Calculations on TiGeO4 [P2_1/c, monoclinic] with PET-OMAD-S (machine-learned potential) yield a ΔE relative to I-4m2 of -13.68 meV atom⁻¹.
Calculations on AlNbO4 [I-4m2] (started as Imm2) with LDA (remark: doubtful: it includes the strain energy of another functional's geometry) yield a ΔE relative to I-4m2 of 0.01 meV atom⁻¹.